Calculated properties

1. magnesium ferrite (No. 220): r²SCAN noncollinear (NCL) energy gain ΔE vs. the lowest collinear (CL) state 29.9 meV per magnetic atom, frozen-geometry noncollinear (NCL) energy gain 36.4 meV per magnetic atom, noncoplanar stabilization energy relative to the most stable coplanar or collinear spin configuration 1.0 meV per magnetic atom, energy lowering from the trial's own spin structure to the most stable one found, whether collinear or non-collinear 31.8 meV per magnetic atom, angle between the nearest non-collinear spins 120 deg, net magnetization per magnetic atom after relaxation of the spin directions 0.00 μ_B
2. Zn2NiO3 (No. 164): r2SCAN+U noncollinear (NCL) energy gain ΔE vs. the lowest collinear (CL) state 1.3 meV per magnetic atom, frozen-geometry noncollinear (NCL) energy gain 1.2 meV per magnetic atom, noncoplanar stabilization energy relative to the most stable coplanar or collinear spin configuration 0.0 meV per magnetic atom, energy lowering from the trial's own spin structure to the most stable one found, whether collinear or non-collinear 1.3 meV per magnetic atom, angle between the nearest non-collinear spins 60 deg, net magnetization per magnetic atom after relaxation of the spin directions 0.00 μ_B
3. Mn2Fe2Ir2AlB2 (No. 65): r²SCAN noncollinear (NCL) energy gain ΔE vs. the lowest collinear (CL) state 0.0 meV per magnetic atom, frozen-geometry noncollinear (NCL) energy gain 0.0 meV per magnetic atom, noncoplanar stabilization energy relative to the most stable coplanar or collinear spin configuration 0.0 meV per magnetic atom, energy lowering from the trial's own spin structure to the most stable one found, whether collinear or non-collinear 0.0 meV per magnetic atom, net magnetization per magnetic atom after relaxation of the spin directions 2.82 μ_B, net magnetization after relaxing the spin orientations 1.30 T
4. NiAs-type chromium monoselenide (No. 194): r2SCAN+rVV10 noncollinear (NCL) energy gain ΔE vs. the lowest collinear (CL) state 31.1 meV per magnetic atom, frozen-geometry noncollinear (NCL) energy gain 25.0 meV per magnetic atom, noncoplanar stabilization energy relative to the most stable coplanar or collinear spin configuration 4.7 meV per magnetic atom, energy lowering from the trial's own spin structure to the most stable one found, whether collinear or non-collinear 31.1 meV per magnetic atom, angle between the nearest non-collinear spins 108 deg, net magnetization per magnetic atom after relaxation of the spin directions 2.24 μ_B
5. KBa2SrCrTiRu2O12 (No. 67): r2SCAN+U noncollinear (NCL) energy gain ΔE vs. the lowest collinear (CL) state 5.0 meV per magnetic atom, frozen-geometry noncollinear (NCL) energy gain 4.8 meV per magnetic atom, noncoplanar stabilization energy relative to the most stable coplanar or collinear spin configuration 0.0 meV per magnetic atom, energy lowering from the trial's own spin structure to the most stable one found, whether collinear or non-collinear 5.0 meV per magnetic atom, angle between the nearest non-collinear spins 161 deg, net magnetization per magnetic atom after relaxation of the spin directions 0.63 μ_B
6. TcMn4OsZn2C (No. 47): r²SCAN noncollinear (NCL) energy gain ΔE vs. the lowest collinear (CL) state 0.0 meV per magnetic atom, frozen-geometry noncollinear (NCL) energy gain 0.0 meV per magnetic atom, noncoplanar stabilization energy relative to the most stable coplanar or collinear spin configuration 0.0 meV per magnetic atom, energy lowering from the trial's own spin structure to the most stable one found, whether collinear or non-collinear 0.0 meV per magnetic atom, net magnetization per magnetic atom after relaxation of the spin directions 3.07 μ_B, net magnetization after relaxing the spin orientations 1.24 T
7. Ba3Fe3O6(AsO4) (P213): r2SCAN+U noncollinear (NCL) energy gain ΔE vs. the lowest collinear (CL) state 16.3 meV per magnetic atom, frozen-geometry noncollinear (NCL) energy gain 22.0 meV per magnetic atom, noncoplanar stabilization energy relative to the most stable coplanar or collinear spin configuration 0.0 meV per magnetic atom, energy lowering from the trial's own spin structure to the most stable one found, whether collinear or non-collinear 16.3 meV per magnetic atom, angle between the nearest non-collinear spins 120 deg, net magnetization per magnetic atom after relaxation of the spin directions 0.00 μ_B
8. ferric antimonate (No. 109): r2SCAN+U noncollinear (NCL) energy gain ΔE vs. the lowest collinear (CL) state 0.0 meV per magnetic atom, frozen-geometry noncollinear (NCL) energy gain 0.0 meV per magnetic atom, noncoplanar stabilization energy relative to the most stable coplanar or collinear spin configuration 0.0 meV per magnetic atom, energy lowering from the trial's own spin structure to the most stable one found, whether collinear or non-collinear 0.0 meV per magnetic atom, net magnetization per magnetic atom after relaxation of the spin directions 0.00 μ_B, net magnetization after relaxing the spin orientations 0.00 T
9. MnFe6In5O18 (No. 58): r2SCAN+U+rVV10 noncollinear (NCL) energy gain ΔE vs. the lowest collinear (CL) state 10.1 meV per magnetic atom, frozen-geometry noncollinear (NCL) energy gain 12.1 meV per magnetic atom, noncoplanar stabilization energy relative to the most stable coplanar or collinear spin configuration 0.0 meV per magnetic atom, energy lowering from the trial's own spin structure to the most stable one found, whether collinear or non-collinear 10.1 meV per magnetic atom, angle between the nearest non-collinear spins 128 deg, net magnetization per magnetic atom after relaxation of the spin directions 0.40 μ_B